{"compound": "titanium disilicide", "space_group": "Cmcm, no. 63", "system": "Si monovacancy (V_Si)", "method": "r²SCAN", "remark": "not checked against measurements", "migration volume along b [Å^3]": 3.3, "ν0 (Vineyard), b-axis hop [THz]": 15, "modulus of the imaginary phonon frequency at the saddle-point configuration, jump along [010] [THz]": 5.3}
{"compound": "isolated Ne⁰–Sr⁰ atom pair", "system": "head-on impact, CM-frame energies, lowest electronic state obtained", "method": "scalar-relativistic PBE0", "remark": "not checked against measurements", "classical turning point at 1000 eV [Å]": 0.4609, "classical turning point at 3000 eV [Å]": 0.3009}
{"compound": "a Si dangling bond (backed by three C) near the interface of SiO2 on the polar faces of 4H-SiC", "system": "0.8 Å into the 4H-SiC from interface 1, the Si face, (0001), of 4H-SiC against SiO2, total charge 0, reaction: Si-H → bare Si + H in a nearby bond", "method": "r²SCAN", "remark": "one path at one site in one model; the bonds that change differ from those named; the reactants have a lower arrangement; the same calculation in HSE06 missed its lab check", "energy of the initial state relative to the neutral passivated site alone [eV]": 0.05}
{"compound": "amorphous In-Ga-Zn-O (In:Ga:Zn = 1:1:2)", "system": "Zn atom (bonded to 4 O at 1.93 to 2.11 Å) (the lower in coupling of 2 such), sample 4, generated by quenching, no defect introduced", "method": "LAK on r2SCAN geometries", "remark": "such values missed their lab check; a learned potential made the glass", "C_Q (e²qQ/h) of ⁶⁷Zn [MHz]": -24.8}
{"compound": "gas-phase dissociative ionization e⁻ + SnMe3(NC4H8) → SnMe2(NC4H8) + CH3⁺ + 2 e⁻", "system": "ligand: pyrrolidino", "method": "PBE0-D3(BJ)//ωB97X-D3(BJ)", "remark": "not checked against measurements", "Eth (thermochemical, 0 K) [eV]": 12.71}
{"compound": "hydrogen-terminated silicon (110) with one hydrogen atom on each outermost silicon atom", "system": "O atom (in Cl2HMoO2; bonded to Mo, and to Si of the surface) of reacted MoO2Cl2 (turned into Cl2HMoO2 (with H from the slab, on Si)), surface coverage 0.80 nm⁻²", "method": "r2SCAN+rVV10", "remark": "other products may be lower", "interatomic distance between bonded O and Mo atoms [Å]": 1.86, "bond length between adsorbate O and surface Si [Å]": 1.67, "vertical distance above the highest heavy atom of the adsorbate-free surface [Å]": 1.3}
{"compound": "reactant complex of the gas-phase reaction MoF6 + cyclo[NHSiH2NHSiH2] → Mo(cyclo[NSiH2NHSiH2])F5 + HF", "system": "singlet; second reactant: a molecular model of a silazane ring of two Si; surface modeled: silicon nitride", "method": "ωB97M-V//ωB97X-D3(BJ)", "remark": "not checked against measurements; a structure keeps a stray imaginary mode", "ΔH_298 with respect to the isolated reactants [kJ/mol]": -36.5}
{"compound": "interstitial O in amorphous In-Ga-Zn oxide (In:Ga:Zn = 4:2:3)", "system": "charge 0, as a peroxide ion, with O bonded to Ga at 1.96 Å, In at 2.19 Å, and O bonded to In at 2.09 Å, Zn at 2.19 Å, In at 2.64 Å", "method": "r²SCAN", "remark": "a learned potential made the glass", "d(O–O) [Å]": 1.498, "highest harmonic frequency from a partial Hessian of the defect atoms only [cm⁻¹]": 840, "average partial charge of that oxygen from Bader analysis [e]": -0.72}
{"compound": "formation of SiH₂N(CH₃)₂ and CH₄ from SiH₃N(CH₃)₂ and CH₃ via gas-phase abstraction", "method": "CCSD(T)//ωB97X-D3(BJ)", "enthalpy of reaction at 298 K [kJ/mol]": -63.0}
{"compound": "an isolated pair of neutral S and Co atoms", "system": "lowest electronic state found, classical scattering by the repulsive part of the potential, by centre-of-mass energy", "method": "scalar-relativistic CCSD(T)", "remark": "not checked against measurements", "diffusion cross section at 100 eV [Å²]": 2.86, "diffusion cross section at 300 eV [Å²]": 1.76, "diffusion cross section at 1000 eV [Å²]": 0.910}
{"compound": "B2 ScRu", "system": "r2SCAN lattice parameters and atomic positions", "method": "r2SCAN + SOC", "product of bulk resistivity and electron mean free path, ρ₀λ, for constant mean free path [×10⁻¹⁶ Ω m²]": 6.62}
{"compound": "rutile GeO2", "space_group": "P42/mnm", "system": "N on O's site, neutral, 1 unpaired electron, 1e20 defects/cm³, averaged over directions", "method": "HSE06 (partly with r2SCAN force constants) + T-matrix and Boltzmann transport", "remark": "the same calculation in r2SCAN missed its lab check; leaves out scattering by the defect's spin or reorientation", "phonon thermal conductivity at room temperature with the defect's mass mismatch but unchanged force constants [W/mK]": 52.4, "phonon thermal conductivity at room temperature with defect-induced force-constant changes but no mass difference [W/mK]": 51.3}
{"compound": "Hf₀.₅Zr₀.₅O₂:La (6.25 cat%) in the monoclinic P21/c phase with compensating V_O on 1.56% of sites", "system": "epitaxially strained to the (111) plane of the polar phase at +1% biaxial strain, in its own lowest-energy orientation, single Hf₁₅Zr₁₅La₂O₆₃ SQS", "method": "r2SCAN+rVV10", "calculated density [g/cm^3]": 8.196, "effective frequency of the polar phonons [cm⁻¹]": 328}
{"compound": "4H-carborundum", "system": "N–B complex (N_C–B_Si), 4H polytype, charge 0, C3v symmetry, atom: the defect's B, with 3 C as neighbours", "method": "r²SCAN", "ωE (stiffest axis, all other atoms clamped) [cm⁻¹]": 735, "Einstein-oscillator wavenumber ν̃_E for one atom vibrating along its second-stiffest axis in an otherwise rigid lattice [cm⁻¹]": 729, "ν̃_E (softest axis, all other atoms fixed) [cm⁻¹]": 512}
{"compound": "gas-phase dissociative electron attachment e⁻ + nPrCOOH → CH3CH2CH2CO2 + H⁻", "system": "parent molecule: butyric acid", "method": "CCSD(T)//ωB97X-D3(BJ)", "remark": "not checked against measurements", "Eth (thermochemical, 0 K) [eV]": 3.96}
{"compound": "IGZO", "space_group": "R3m, no. 160", "system": "B atom occupying a Ga lattice site (B_Ga), ordered structure, neutral defects, concentration 1 × 10²⁰ cm⁻³, directionally averaged", "method": "r2SCAN + T-matrix and Boltzmann transport", "remark": "this method missed its lab check; the real, disordered material conducts heat much less well", "phonon thermal conductivity at room temperature with the defect's mass mismatch but unchanged force constants [W/mK]": 24.0, "phonon thermal conductivity at room temperature with defect-induced force-constant changes but no mass difference [W/mK]": 20.7}
{"compound": "gaseous GaMe2(NC4H8)", "system": "name: dimethyl(pyrrolidino)gallium", "method": "ωB97M-V//ωB97X-D3(BJ)", "remark": "the ion is at best metastable", "rms radius of the added electron's orbital at the anion equilibrium geometry [Å]": 2.5}
{"compound": "gas-phase abstraction Ru(EtCp)(dmpd) + H → Ru(cyclo[C(CH2CH2)CHCHCHCH])(dmpd) + H2", "system": "dmpd: 2,4-dimethylpentadienyl", "method": "ωB97M-V//ωB97X-D3(BJ)", "remark": "this method missed its lab check on activation energies; the saddle lies below the separated products", "298 K activation enthalpy for the doublet channel measured from the separated-reactant asymptote [kJ/mol]": 37.2}
{"compound": "pristine wurtzite ZnO(101̄0)", "system": "Hf atom (in C6H18HfN3; bonded to 3 N, and to 2 O of the surface) of the adsorbed product of the step Hf(NMe2)4 → Hf(NMe2)3* + NMe2*, surface coverage 0.75 nm⁻²", "method": "r2SCAN on r2SCAN+rVV10 geometries", "remark": "the product may have lower forms", "ground-state q_Bader(Hf) [e]": 2.44, "net Bader charge of the core-ionized hafnium atom, core-hole charge included [e]": 2.44, "Bader electron gain ΔN of the adsorbate in response to core ionization (overestimates the transferred charge)": 0.41}
{"compound": "scandium trialuminide", "space_group": "Pm3̄m, no. 221", "system": "freestanding 1.84-nm-thick (100)-oriented thin film, thickness 9 atomic layers, two Al-terminated surfaces, T = 300 K, I ∥ [011]", "method": "PBEsol on rescaled r2SCAN geometries", "remark": "not checked against measurements", "width-normalised Sharvin conductance GSh/W [G₀/nm]": 11.8, "ballistic conductance per unit area [×10¹⁵ S/m²]": 0.497, "ballistic conductance per unit area relative to bulk": 0.863, "CRTA conductivity divided by the bulk value at identical τ": 0.865}
{"compound": "amorphous In-Ga-Zn-O (In:Ga:Zn = 1:3:6)", "system": "Zn atom (neighbours O at 1.83, 1.85 and 1.91 Å; nearest metal Zn at 3.07 Å; 2.56 Å from the defect) at an O vacancy (charge +2; the missing O was bonded to 1 Ga and 3 Zn; nearest metals Zn at 2.2 Å, Ga at 2.5 Å, Zn at 2.6 Å, Zn at 2.7 Å and Zn at 3.4 Å)", "method": "LAK ΔSCF on r2SCAN geometries", "remark": "not checked against measurements; a learned potential made the glass; without the cell's charged background, about 0.2 eV higher per unit of positive charge", "Zn 2p core-level binding energy shift relative to the Zn average in the defect-free film [eV]": 0.57}
{"compound": "alpha-quartz SiO2", "space_group": "P3221", "system": "P on Si's site next to interstitial H, charge 0, C1 symmetry, local vibrational mode: the 3rd highest of 6, a bend or wag of H across its bond to P", "method": "r²SCAN", "remark": "may lie within the host's longitudinal optical band", "KE(defect H)/KE(mode)": 0.83, "fraction of the mode's kinetic energy on an O atom 1.60 Å from the defect's P (larger fraction of 2 such atoms)": 0.09, "KE(O)/KE(mode) for O at 1.60 Å from defect P (lower ratio of 2 such atoms)": 0.03, "angle of the mode eigenvector to the crystallographic c axis at the defect's hydrogen atom [°]": 73}
{"compound": "ordered In₀.₁₂₅Al₀.₈₇₅N", "space_group": "Cm, no. 8", "system": "Bi atom occupying an In lattice site (Bi_In), atomically ordered alloy", "method": "r²SCAN", "no. of unpaired electrons for defect charge +2": 0.0, "no. of unpaired electrons for defect charge +1": 1, "no. of unpaired electrons for defect charge 0": 0.0, "local magnetic moment on the Bi atom in charge state +1, within its PAW sphere [μ_B]": 0.06}
{"compound": "amorphous In-Ga-Zn-O (In:Ga:Zn = 3:1:1)", "system": "O atom (bonded to 2 In and 1 Ga; 3.55 Å from the defect) at an O vacancy holding one H (charge -1; as H on metal; the missing O was bonded to 2 In and 2 Zn; nearest metals Ga at 1.6 Å, In at 1.6 Å, Zn at 2.1 Å, Ga at 3.2 Å and Zn at 3.4 Å)", "method": "r²SCAN", "remark": "such values missed their lab check; a learned potential made the glass; it may ionize in a larger cell; metals trap two of the electrons, and in HSE06 such forms are almost never as stable as charge +1", "C_Q(¹⁷O) [MHz]": 5.34, "EFG tensor asymmetry": 0.71}
{"compound": "zinc-blende gallium monoarsenide", "space_group": "F4̄3m, no. 216", "system": "O atom occupying an As lattice site (O_As), 0 charge state, S = 1/2, near-C3v symmetry", "method": "HSE", "remark": "this charge is never the stable one", "net spin magnetization summed over all As sites [electrons]": 0.31, "net spin magnetization summed over all Ga sites [electrons]": 0.60, "net spin magnetization summed over all O sites [electrons]": 0.09}
{"compound": "gaseous InH2(NHtBu)", "system": "name: (tert-butylamido)dihydridoindium", "method": "B2GP-PLYP-D3(BJ)//ωB97X-D3(BJ)", "remark": "not checked against measurements", "vertical IE [eV]": 8.22, "adiabatic ionization energy (AIE) [eV]": 7.65, "adiabatic electron affinity (EA_a) [eV]": 0.33, "anion vertical electron detachment energy (VEDE) [eV]": 1.07}
{"compound": "single Pd atom on free-standing graphene with an O-doped divacancy (4 rim C atoms replaced by O)", "system": "adsorbed state, relaxed", "method": "r2SCAN+rVV10", "remark": "this method missed its lab check", "magnitude of z relative to the sheet midplane [Å]": 2.10}
{"compound": "gaseous SnH3F⁺", "system": "doublet, rearranged, cation of: fluorotrihydridotin", "method": "ωB97X-D3(BJ)", "Hirshfeld charge q(Sn) [e]": 0.76, "Hirshfeld q_min(H) [e]": 0.00, "maximum Hirshfeld partial charge among the H atoms [e]": 0.31, "Hirshfeld charge q(F) [e]": -0.06, "Sn Hirshfeld spin population": 0.75, "lowest Hirshfeld spin population among the hydrogen atoms": 0.00}
{"compound": "reaction Ti(CH3CH(CH3)O)4(NH)* → Ti(CH3CH(CH3)O)3(NH)* + CH3CH(CH3)O* on N/Ti-terminated TiN(100)", "method": "optB88-vdW//rev-vdW-DF2", "remark": "this method puts whole depositions too far uphill", "reaction energy with each species adsorbed separately [eV]": 0.06}
{"compound": "WC", "space_group": "P-6m2", "system": "Cu migration by the vacancy mechanism, on C's site, paired with a vacancy of C", "method": "r²SCAN", "remark": "this method missed its lab check", "Q at fixed vacancy concentration [eV]": 2.54}
{"compound": "bixbyite In2O3", "space_group": "Ia-3", "system": "interstitial O, charge -1, spin 1/2, about C1 symmetry, nucleus: O with 4 In at 2.10 to 2.42 Å and 1 O at 2.23 Å, 2.23 Å from the atom with the most spin", "method": "HSE", "remark": "this charge is never the stable one", "isotropic hyperfine interaction with the oxygen-17 nucleus [MHz]": -72.9, "¹⁷O anisotropic hfi parameter (A∥ − a)/2 [MHz]": -43.3, "quadrupolar coupling constant χ of oxygen-17 [MHz]": -3.55, "asymmetry parameter of the electric-field-gradient (EFG) tensor": 0.41, "spin density integrated over the atom's Voronoi cell [electrons]": 0.259, "s contribution to the site's PAW-sphere spin magnetisation [electrons]": 0.011}
{"compound": "gas-phase reaction BHEt2 → BEt2 + H", "method": "CCSD(T)//PBE0-D3(BJ)", "remark": "not checked against measurements", "bond dissociation enthalpy at 298 K [kJ/mol]": 432.5}